PET-MAD-S 1.6 (machine-learned potential) predicts that Mg2Si (Fm-3m) (+0.8% uniaxial strain along [111]) has a lowest zone-center optical phonon frequency (negative if imaginary) of 266.9 cm-1.
PET-MAD-S 1.6 (machine-learned potential) predicts that Nb2Ge (I4/mcm) has a lowest zone-center optical phonon frequency (negative if imaginary) of 126.2 cm-1.
SevenNet-0 (machine-learned potential) gives CaBi2ZrO6 (R3) a lowest zone-center optical phonon frequency (negative if imaginary) of 69.20 cm-1.
PET-OMat-S (machine-learned potential) predicts that CsHg2TlTe4 (I222) has a lowest zone-center optical phonon frequency (negative if imaginary) of 16.19 cm-1.
PET-OMAD-S (machine-learned potential) predicts that TaMoAsBi (Imm2) (remark: doubtful: it relaxed to a cell whose proportions differ from the given one's by over 8%) has a lowest zone-center optical phonon frequency (negative if imaginary) of 39.07 cm-1.
DFT (r2SCAN) predicts that lithium triniobate (P21/c) has a lowest zone-center optical phonon frequency (negative if imaginary) of 60.70 cm-1, a mean high-frequency relative permittivity of 5.161 and a directionally averaged long-wavelength refractive index of 2.272.
PET-OMAD-S+D3(BJ) (machine-learned potential) gives SiH8 (I-4m2) (at a pressure of 1 GPa) a lowest zone-center optical phonon frequency (negative if imaginary) of 94.51 cm-1.
DFT (PBEsol) predicts that hafnium silicate (F-43m) (-1.2% [110] uniaxial strain) has a lowest zone-center optical phonon frequency (negative if imaginary) of 31.15 cm-1, a mean high-frequency relative permittivity of 2.257 and a directionally averaged long-wavelength refractive index of 1.502. As measured, unstrained HfSiO4 (phase not stated) has an electronic permittivity of 3.8.
SevenNet-l3i5 (machine-learned potential) gives Ta5Sb (P-62m) a lowest zone-center optical phonon frequency (negative if imaginary) of 38.47 cm-1.
CHGNet 0.3.0+D3(BJ) (machine-learned potential) gives C24H16 (P21) (at a pressure of 2 GPa) (remark: doubtful: it relaxed to a cell whose proportions differ from the given one's by over 8%) a lowest zone-center optical phonon frequency (negative if imaginary) of 16.84 cm-1.
SevenNet-l3i5 (machine-learned potential) predicts that UPdZn4 (F-43m) has a lowest zone-center optical phonon frequency (negative if imaginary) of 40.90 cm-1.
rev-vdW-DF2 gives AlPSiS (P3m1) a lowest zone-center optical phonon frequency (negative if imaginary) of 93.34 cm-1.